compound  symmetry  case  experimental value  functional  remark  result
HAlS2  -  sheet  -  PET-OMat-S (machine-learned potential)  -  in-plane ⟨Y$_{2D}$⟩ 74.17 N/m
Mo$_3$S$_6$Se$_2$W  Pmm2  -  -  r²SCAN+D3(BJ)  -  lattice constant a 3.201 Å; b 12.55 Å; unit cell dimension c 5.542 Å
gallium tantalate  Cmc2$_1$  -  -  DFT (PBE)  -  E$_f$ -2.26 eV/atom
AlInLuO$_6$Sc  R3  -  -  DFT (LDA)  doubtful: it includes the strain energy of another functional's geometry  E$_{mix}$ (ref. Lu$_2$ScAlO$_6$ and In$_2$ScAlO$_6$, both R3) 0.299 meV/atom
TaVRu2  P4/mmm  (110) surface, 4.1 Å film  -  DFT (PBEsol)  -  work function Φ 4.56 eV
L12 Ir$_3$Nb(111) surface  -  4.5 Å thick film  -  PW91  -  work function Φ 4.49 eV
Sb2Te3  R-3m  sheet, 2 layers  -  PBE+D3  -  electron affinity 4.24 eV
NbSe$_4$W  P$\bar{6}$m2  neutral vacant Se site (next to 3 Nb), 24-atom supercell  -  DFT (r2SCAN)  -  density of states within about 0.4 eV of the Fermi energy 0.217 states/eV per atom
NaO$_4$Pd$_3$  Pm$\bar{3}$n  -  -  DFT (PBE)  -  density of states within about 0.4 eV of the Fermi energy 0.493 states/eV per atom
Al$_2$CTe(11$\bar{2}$0) surface  R3m  5.4 Å thick film  -  DFT (PBEsol)  -  mean nearest-neighbour (NN) spacing 2.095 Å; distance between the top and bottom atomic planes of the slab 4.521 Å; minimum interatomic distance 1.866 Å
Al$_4$As$_3$P  Amm2  neutral native As interstitial, vs. pure elements, 64 atoms/cell  -  PET-OMat-S (machine-learned potential)  -  formation energy E$_f$ 3.06 eV
Ca3Ga8  Immm  Zn substituting for Ga (site 2 of 4), 12.5% Zn  -  r²SCAN+SOC  -  density of states within about 0.4 eV of the Fermi energy 0.314 states/eV per atom
HZO  P$\bar{4}$m2  neutral vacant Hf site, 24-atom supercell  -  DFT (PBEsol)  doubtful  largest local spin magnetic moment μ$_{spin}$ 0.617 μB
CoHfNiSi$_2$(100) surface  I$\bar{4}$m2  7.4 Å thick film  -  AM05  doubtful: the cells may differ in a second way, such as a distortion that only some of them made, so their differences needn't come from the stated change  density of states within about 0.2 eV of the Fermi energy 0.716 states/eV per atom
wurtzite ZnSe  P63mc  -  ZnSe (F-43m): formation enthalpy = -0.8245 eV/atom (298 K)  DFT (PBEsol)  -  E$_f$ -0.66 eV/atom
Co$_2$NiSi$_6$  P$\bar{3}$m1  In replacing Si (next to 1 Co and 3 Ni), doped with 16.7% indium  -  DFT (LDA)  -  density of states within about 0.4 eV of the Fermi energy 0.354 states/eV per atom